When a selenium substitutional on sulfur (Se<sub>S</sub>) (site 2 of 5) in triclinic Hf<sub>2</sub>TaS<sub>5</sub>Te (P1) (1 in every 20 substituted) is calculated with r2SCAN+D3(BJ), the avg. dopant–NN distance (3 neighbors) is 2.656 Å.
When a neutral Si vacancy (site 4 of 4) in CrSi4P4 (P1) (36-atom cell) is calculated with HISS, the D(E) averaged from about 0.4 eV below to about 0.4 eV above E<sub>F</sub> is 0.081 states/eV per atom, the spin polarization P close to the Fermi level is -90.54 %, the net magnetic moment of the simulation cell (spin only) is 12 Bohr magnetons and the maximum local spin moment is 3.325 Bohr magnetons.
When I substituting for Te (site 3 of 3) in SiTe (P-3m1) (1 in 24) is calculated with HSE06 (remark: doubtful: it includes the strain energy of another functional's geometry), the ΔE<sub>sub</sub> is 0.8 eV.
When a neutral native phosphorus interstitial (P<sub>i</sub>) in rhombohedral Al<sub>6</sub>BP<sub>7</sub> (R3m) (supercell of 42 atoms) is calculated with LDA, the calculated maximum gap around the Fermi energy is 0.274 eV and the calculated HOMO-LUMO energy gap ΔE<sub>HL</sub> is 0.000 eV.